DFT results

We ran DFT-r2SCAN on a (001)-oriented surface of ScZr2V3N3 (Pmmn, no. 59) and found that its surface energy σ is 1.58 J m⁻².
We ran DFT-r2SCAN on a (0001)-oriented surface of ordered WSe1.5S0.5 (P63/mmc, no. 194) and found that its surface energy σ is 0.04 J m⁻².
We ran r2SCAN+rVV10 on a (110)-oriented surface of Ru2TaIn (Fm-3m, no. 225) and found that its surface energy σ is 2.68 J m⁻².
We ran r2SCAN+rVV10 on a (101)-oriented surface of LiLaCu2Se3 (Pnma, no. 62) and found that its surface energy σ is 0.58 J m⁻².
When the (012) surface of Zn5Ga16Sn3SbAs23 (P1) is calculated with DFT-r2SCAN, the surface energy σ is 0.79 J m⁻².
We ran DFT-r2SCAN on a (0001)-oriented surface of ScRhTe (P63mc, no. 186) (remark: may be polar) and found that its surface energy σ is 1.14 J m⁻².
We ran r2SCAN+rVV10 on the (031) surface of Cs2MgHg2S4 (Ibam) and found that its surface energy σ is 0.33 J m⁻².
We ran DFT-r2SCAN on a (100)-oriented surface of KTlZrF8 (C2/c, no. 15) and found that its surface energy σ is 0.37 J m⁻².
We ran r2SCAN+U on the (11-1) surface of Ti2TaO6 (C2/m) and found that its surface energy σ is 1.08 J m⁻².
We ran r2SCAN+rVV10 on a (11-20)-oriented surface of ordered Cd0.75Zn0.25Te (P3m1, no. 156) and found that its surface energy σ is 0.32 J m⁻².
When the (001) surface of Cu(NO3)2 (P-1) is calculated with r2SCAN+U+rVV10 (remark: perhaps lowered by a distortion), the surface energy σ is 0.19 J m⁻².
We ran r2SCAN+rVV10 on a (121)-oriented surface of PdPtSe2 (P42/m, no. 84) and found that its surface energy σ is 0.99 J m⁻².
When the (201) surface of ZnH(OH) (P213) is calculated with DFT-r2SCAN, the surface energy σ is 0.23 J m⁻².
When a (21-30)-oriented surface of HgBe3Te4 (P63mc, no. 186) is calculated with r2SCAN+rVV10, the surface energy σ is 0.39 J m⁻².
When the (103) surface of SbSeBr (P21/m) is calculated with r2SCAN+D4, the surface energy σ is 0.20 J m⁻².
We ran DFT-r2SCAN on a (001)-oriented surface of Er4Mg3Si2 (P2/m, no. 10) and found that its surface energy σ is 1.01 J m⁻².
When a (10-12)-oriented surface of hexagonal TiB2 is calculated with DFT-r2SCAN, the surface energy σ is 3.91 J m⁻².
When a (10-10)-oriented surface of Tl4V2O7 (P-3m1, no. 164) is calculated with DFT-r2SCAN, the surface energy σ is 0.28 J m⁻².
We ran DFT-r2SCAN on a (120)-oriented surface of ordered Mg0.75Zn0.25S (Pmn21, no. 31) and found that its surface energy σ is 0.58 J m⁻².
We ran DFT-r2SCAN on the (115) surface of Ta4Rh9Pt7 (Pmm2) and found that its surface energy σ is 2.26 J m⁻².
When a (01-11)-oriented surface of Ta2N (P-3m1, no. 164) is calculated with DFT-r2SCAN, the surface energy σ is 1.97 J m⁻².
When a (100)-oriented surface of La5Sc3Ti3O18 (P-1, no. 2) is calculated with DFT-r2SCAN, the surface energy σ is 1.25 J m⁻².
When the (110) surface of Rb3AlO3 (C2/m) is calculated with DFT-r2SCAN, the surface energy σ is 0.41 J m⁻².
When a (001)-oriented surface of monoclinic MoTe2 is calculated with r2SCAN+rVV10, the surface energy σ is 0.18 J m⁻².
We ran DFT-r2SCAN on a (111)-oriented surface of OsTeSe (P213, no. 198) (remark: may be polar) and found that its surface energy σ is 1.41 J m⁻².
We ran r2SCAN+rVV10 on the (201) surface of As2TeSe2 (C2/m) and found that its surface energy σ is 0.21 J m⁻².
When a (101)-oriented surface of MgTiVO4 (P4122, no. 91) is calculated with r2SCAN+U, the surface energy σ is 1.65 J m⁻².
We ran r2SCAN+rVV10 on a (010)-oriented surface of LiBi3O8 (Cmmm, no. 65) and found that its surface energy σ is 0.67 J m⁻².
When a (110)-oriented surface of ordered TaCoGe0.5Si0.5 (I-42d, no. 122) (spin polarisation off) is calculated with DFT-r2SCAN, the surface energy σ is 2.93 J m⁻².
We ran r2SCAN+rVV10 on a (110)-oriented surface of BaSnSb2 (I4/mcm, no. 140) and found that its surface energy σ is 0.60 J m⁻².
We ran DFT-r2SCAN on a (011)-oriented surface of Ag7Hg(AsO4)(SO4)Te2 (P21, no. 4) (remark: may be polar) and found that its surface energy σ is 0.47 J m⁻².
When a (112)-oriented surface of TaW7 (P4/mmm, no. 123) is calculated with DFT-r2SCAN, the surface energy σ is 3.49 J m⁻².